DFT results

Formula & Case & Functional & Remark & log10 of the uptake selectivity for Cu(111) over AlN (ratio of rates) at 150 °C & log10 of the uptake selectivity for Cu(111) over AlN (ratio of rates) at 250 °C \\
\hline
bare Cu(111) versus AlN(0001), with NH2 on three in four of the top Al atoms and NH3 on the rest & initial uptake of HfCl4 after the inhibitor acetic acid (100 Pa; a layer with a one-molecule gap in each cell wherever it stays), precursor at 10 Pa & transition-state theory on rev-vdW-DF2//r2SCAN+rVV10 (no better than guessing on published processes) & this method missed its lab check on sticking probabilities; first steps on ideal surfaces, not a film's selectivity; this approach missed its lab check on selectivity; uptake on Cu(111) is rough & 0.8 & 1.6 \\